First-principles data

Crystal; Space group; System; Method; Result
PdHg₇Rb₁₆F₃₂; P4/mmm; -; r²SCAN0; E_f -2.43 eV per atom
Au₂Sr₅O₈; I4/mmm; temperature: 300, carriers: electrons, doping: 19; DFT-r2SCAN; "AMSET-calculated n-type mobility at 300 K along the axis with the second-highest mobility 28 cm² V⁻¹ s⁻¹; relative contribution of polar optical phonons to electron scattering in the pure crystal at 300 K 99 %; inverse electron lifetime due to polar phonons in the impurity-free crystal at 300 K 139.7 per ps; AMSET-calculated mobility at 300 K for an electron concentration of 10¹⁹ cm⁻³ 31 cm² V⁻¹ s⁻¹; electrical conductivity at an electron concentration of 10¹⁹ cm⁻³ and 300 K (AMSET) 50 S/cm; n-type PF_max at 300 K (AMSET, best axis) 6.9 μW/(cm K²)"
Ga₅CuTe₈; P4̄2m; -; DFT-r2SCAN; "hole polaron level depth (ε_pol − E_VBM) 0.09 eV; self-trapped hole (STH) binding energy 0.028 eV"
Ga₁₈Ca₁₈TeSe₁₇S₂₇; P3m1; -; DFT-HSE06; computed electronic band gap Eg with SOC included 1.87 eV
(110)-oriented zinc-blende MgSe surface; -; -; HSE06, as a correction to r²SCAN+rVV10; "HSE06 ionization potential 6.88 eV; depth of the HSE06 conduction band minimum below the vacuum level 3.20 eV"
(150)-oriented PtCuBiS₂ surface; Cmc2₁; -; DFT-r2SCAN; work function Φ 5.02 eV
Ti₆N; P3̄1m; fluorine interstitial; DFT-r2SCAN; "Eb of one added F atom 4.20 eV; effective volume of one added fluorine atom 3.5 Å^3; change in total magnetic moment of the cell on adding one F atom 0.00 Bohr magnetons"
Sn₂Bi₂Te₅; P3̄m1; -; HSE06+D3; V/N 31.4 A^3/atom